Simulation summary

DFT-HSE06 run on hydrogen interstitial (H_i) in low-density amorphous InGaZnO₄, density 5.24 g/cc, model 7 (168 atoms/cell), Fermi level at E_C, reservoir ½H₂ (remark: a learned potential made the glass; the activation energy is too high, to judge by measurements) finished: E_form,min + E_mig (long-range), charge +1 = 0.34 eV
DFT-r2SCAN run on monoclinic ZrO₂ (P2₁/c), Hᵢ-Cl_O complex, lowest-energy configuration for each charge state (remark: the supercell may bias an open shell's anisotropy; not checked against measurements) finished: algebraically smallest eigenvalue of P_ij, the elastic dipole tensor, in the -1 charge state with E_F at the valence-band edge (positive if the crystal expands) = 4.7 eV, middle eigenvalue of the elastic dipole tensor, charge state -1, E_F at the valence band maximum (positive for lattice expansion) = 11.0 eV, highest principal component of the elastic dipole tensor, P_max (charge state -1, Fermi level at the valence band maximum, positive for expansion of the host) = 17.7 eV
HSE06 on r2SCAN geometries run on a-InGaO (In:Ga = 1:5), In atom (with a share of the trapped electrons; neighbours O at 2.23, 2.43, 2.44 and 2.44 Å; nearest metal Ga at 3.04 Å; 2.01 Å from the defect) at an O vacancy holding one H (charge -1; as H on metal; the missing O was bonded to 1 In and 2 Ga; nearest metals Ga at 1.9 Å, In at 2.0 Å, Ga at 2.4 Å, Ga at 3.4 Å and Ga at 3.6 Å) (remark: such values missed their lab check, which had only other elements; a learned potential made the glass; metals trap two of the electrons, and in HSE06 such forms are almost never as stable as charge +1) finished: C_Q(¹¹⁵In) = -314 MHz, η_Q = 0.46
DFT-HSE06 run on monoclinic Ga₂O₃, Nᵢ (remark: a lower state may be missing; a further charge may be stable; this method missed its lab check) finished: most positive stable charge = 3 e
r2SCAN-D4//ωB97X-D3(BJ) run on dissociative electron attachment to gas-phase BeI yielding I⁻ and Be (remark: not checked against measurements) finished: thermochemical threshold at 0 K = -0.27 eV
rev-vdW-DF2 run on α-In₂Se₃/α-In₂Se₃ bilayer (top layer fourfold side down, bottom layer fourfold side up, stacking AcBbA BcCaB), -1% equibiaxial strain, bottom-up stacking notation, uppercase anions (remark: not checked against measurements; a layer's own planes slip at some shifts, so it may keep its form only by symmetry; sensitive to the choice of valence shells) finished: vertical separation between the closest atomic planes of neighboring layers = 3.048 angstrom
RPBE + transition-state theory with a kT/h prefactor run on V_O near the interfaces of a HfO₂/SiO₂ bilayer on Si(001), 2.6 Å into the amorphous SiO2 from interface 1, the upper (001) face of Si against SiO2, total charge 0, reaction: among the atoms of Si-Si + HF, a step that breaks F-H and forms Hf-O, O-Hf, Si-H and Si-F (remark: one path at one site in one model; a more direct path may be much lower; the reactants have a lower arrangement; not checked against measurements) finished: decadic logarithm of the forward rate constant in 1/s, corrected for zero-point energy, at 125 °C = 6.5, decadic logarithm of the forward rate constant in 1/s, corrected for zero-point energy, at 400 °C = 9.3
RPBE on rescaled PBEsol geometries run on Co (P6₃/mmc), free-standing 0.93 nm diameter [10-10] nanowire, periodic cell containing 28 atoms (remark: not checked against measurements) finished: E − E_bulk per atom at 0 K = 0.669 eV per atom, energy relative to bulk, normalised to the nominal surface area (T = 0 K) = 2.30 J/m^2
r2SCAN+rVV10 on rescaled rev-vdW-DF2 geometries run on As_Co in CoSi₂(110) (top surface layer, Co/Si-terminated) (remark: the same calculation in rev-vdW-DF2 missed its lab check on pure metals) finished: substitution energy of As for Co (As referenced to gas-phase AsH₃ minus 3/2 H₂, Co to ferromagnetic bulk Co) = -0.66 eV, energy of the impurity at this site relative to the same kind of site 3.8 Å deep (negative means more stable here) = -2.29 eV
scalar-relativistic PBE0 run on two-atom system of uncharged Cs and La in free space, spin treatment: unrestricted, state: lowest found (remark: unlike r2SCAN's) finished: N↑ − N↓ at 1.8 Å separation = 2, N↑ − N↓ at 2.8 Å separation = 2, N↑ − N↓ at 3 Å separation = 2
HSE06 on r2SCAN+rVV10 geometries run on t-phase HfO₂ (P42/nmc) with 6.25% Gd (cation-site basis) and 1.56% compensating O vacancies (O-site basis), epitaxially strained to the (001) plane of the polar phase at +1% biaxial strain, in its own lowest-energy orientation, single Hf₃₀Gd₂O₆₃ SQS (remark: not checked against measurements; the tetragonal cell is distorted, and is tetragonal only on average; 4f levels left out) finished: computed band gap (counting any defect levels) = 5.9 eV
DFT-r2SCAN run on zinc sulfide ZnS (F4̄3m), Frank partial of interstitial type, Burgers vector b = 1/3⟨111⟩, dislocation line ∥ ⟨110⟩, stacking fault plane (111), most stable core found, periodic dipole array, core–core distance 19 Å (remark: not checked against measurements) finished: shortest Zn–S bond in the Zn dislocation core = 2.27 angstrom, longest Zn–S bond length in the Zn dislocation core = 2.48 angstrom, d_min(Zn-Zn) at the Zn core = 2.38 angstrom, max. Zn-Zn bond length, Zn core = 2.53 angstrom
LAK + Boltzmann transport with a constant relaxation time run on Ni3Bi2Se2 (C2/m), r2SCAN structure, axes c < b < a (remark: the same calculation in r2SCAN missed its lab check on Hall coefficients for a constant mean free path) finished: ordinary ⟨R_H⟩ (295 K, B → 0, orientation average) = 3.78 ×10⁻¹⁰ m³/C
r2SCAN+rVV10 run on α-cristobalite SiO2(101) with 4.9 single silanols per nm², etch step (*O)SiF3 + SF4(g) → *OSF3 + SiF4(g) (SF4 breaking the last Si-O back bond; once the site has reacted with 2 HF), 1.63 nm² cell finished: bond length d_O–S in the product for the bond formed in the reaction = 1.68 angstrom
a collision-limit estimate on CCSD(T)//PBE0-D3(BJ) run on gas-phase reaction HfCl3(OSiH3) → HfCl2(OSiH3) + Cl (remark: not checked against measurements) finished: upper-limit estimate of log10(k_∞ / s⁻¹) at T = 200 °C = -37.9, upper-limit estimate of log10(k_∞ / s⁻¹) at T = 300 °C = -28.2, upper-limit estimate of log10(k_∞ / s⁻¹) at T = 400 °C = -21.3
DFT-HSE06 run on Si_Ti in TiN(111)/o-Hf₀.₅Zr₀.₅O₂/TiN(111) (O excess of 5.6 nm⁻²), electrode termination layer at interface 1, bonded to 3 N and 3 O atoms, sheet density 6.3×10¹³/cm² (remark: one site in one model; run without spin) finished: atoms-in-molecules (AIM) net charge on the silicon atom = 3.10 e
r2SCAN-D4//ωB97X-D3(BJ) run on gaseous BH2Me, name: methylborane finished: adiabatic ionisation energy = 10.59 eV
rev-vdW-DF2 run on the reaction CH3N(CH3)CH2CHN(CH2)CH2* → CH2CHN(CH2)CH2* + N(CH3)2* on Si-terminated NiSi2(111) (remark: this method missed its lab check) finished: reaction barrier measured from the adsorbed reactant = 0.96 eV
rev-vdW-DF2 run on reaction MoI* → Mo* + I* on Mo/N-terminated β-Mo2N(001) (remark: this method puts whole depositions too far uphill) finished: reaction energy relative to isolated adsorbed species, without coadsorbate interactions = -0.14 eV
scalar-relativistic LDA run on two-atom system of uncharged P and Ba in free space, lowest electronic state obtained, classical binary collision, repulsive part of the potential only, energy in the centre-of-mass frame (remark: not checked against measurements) finished: transport cross-section σ_tr at E = 100 eV = 4.64 Å², transport cross-section σ_tr at E = 300 eV = 2.72 Å², transport cross-section σ_tr at E = 1000 eV = 1.32 Å², transport cross-section σ_tr at E = 3000 eV = 0.631 Å²
r2SCAN+rVV10//rev-vdW-DF2 run on SiCl₂ adsorbed on C49 TiSi₂(021) with Si termination (a < c < b setting) (remark: the same calculation in rev-vdW-DF2 missed its lab check) finished: adsorption energy E_ads (negative = bound) = -2.53 eV, formation energy relative to HCl(g), SiH₄(g) and H₂(g) = -2.44 eV
PBE0-D3(BJ)//ωB97X-D3(BJ) run on gaseous SiMe(NC4H8), name: methyl(pyrrolidino)silicon (remark: not checked against measurements; more diffuse functions might bind the anion more; the ion is at best metastable) finished: adiabatic electron affinity E_ea = -0.02 eV, vertical detachment energy (VDE) of the anion = 0.29 eV
r2SCAN+rVV10 run on organosilica glass (SiCOH) with Si:CH3 = 3:1 (model composition Si₃₀C₁₀O₅₅H₃₀), one CO molecule, most favorable site in one cell, center to nearest glass atom 2.58 Å before insertion, shortest contact after insertion 2.69 Å for C–H (remark: not checked against measurements; the glass is a bond-switching model) finished: ΔE_sol (free gas → dissolved state, negative if exothermic) = -0.25 eV, ZPE term in the dissolution energy = 0.03 eV
a mean-field microkinetic model on optB88-vdW//rev-vdW-DF2 (worse than guessing on published processes) run on thermal atomic layer deposition of MoSi₂ from MoI₄ followed by SiH₄ on the Si-terminated (112) surface of tetragonal MoSi₂, doses: 10 Pa for 2 s then 100 Pa for 10 s, with 5 s purges (remark: this model missed its lab check; growth from the precursor alone may be false; saturation is unsure, as dense layers rebuild the surface; no growth of MoSi2; that may be false, as this functional puts deposition too far uphill) finished: net Mo deposition per ALD cycle at 200 °C = 0.066 atoms/nm², net Si deposition per ALD cycle at 200 °C = 0.022 atoms/nm²